LiTaO2 (P63/mmc) | DFT (r2SCAN) | K0: 176 GPa
kilchoanite (Ca3Si2O7) | DFT (r2SCAN) | K0: 92 GPa
Co5CrO12 (P-1) | r2SCAN+U+rVV10 | K0: 79 GPa
La2PdCuAs2O2 (P-4m2) | DFT (r2SCAN) | K0: 88 GPa
Ca3Ta3WN8 (R-3m) | DFT (r2SCAN) | K0: 194 GPa
FeGeO (Amm2) | DFT (r2SCAN) | K0: 93 GPa
Pd4AuZn3 (P4/mmm) | DFT (r2SCAN) | K0: 161 GPa
YMg5Ni (Cmcm) | DFT (r2SCAN) | K0: 50 GPa
MgIrPdZn (F-43m) | DFT (r2SCAN) | K0: 162 GPa
AgZn6Al5 (C2/m) | DFT (r2SCAN) | K0: 90 GPa
BaLa2MnS5 (I4/mcm) | DFT (r2SCAN) | K0: 59 GPa
Sr4CrTaO8 (Cmmm) | r2SCAN+U | K0: 137 GPa